Simulation summary

When the reaction Sn-O-H* + InMe3 → Sn-O-InMe2* + CH4 (next cycle's ligand exchange; following O-H* + SnCl4 → O-SnCl3* + HCl and then O-SnCl3* + H2O → O-SnCl2(OH)* + HCl and then O-SnCl2(OH)* + H2O → O-SnCl(OH)2* + HCl and then O-SnCl(OH)2* + H2O → O-Sn(OH)3* + HCl; the grafted Sn is bonded to one O and one OH of the surface) on α-cristobalite SiO2(101) with a single-silanol surface concentration of 4.9 × 10¹⁴ cm⁻² (simulation cell of area 1.63 nm²) is calculated with r2SCAN+rVV10 (remark: the starting surface has a lower form), the slab HOMO energy vs. vacuum before reaction is -7.86 eV and the E_LUMO − E_vac of the slab before reaction is -2.91 eV.
When a Cl atom (bonded to Hf of the surface) of the adsorbed product of the step TiCl3* → TiCl2* + Cl* (earlier: TiCl4 dissociates at its bond to Cl) on pristine monoclinic HfO2(-111) (θ = 0.76 nm⁻²) is calculated with r2SCAN+rVV10 (remark: the product may have lower forms), the adsorbate–surface Cl–Hf bond length is 2.50 Å and the height h above the top non-H atom of the adsorbate-free slab is 0.9 Å.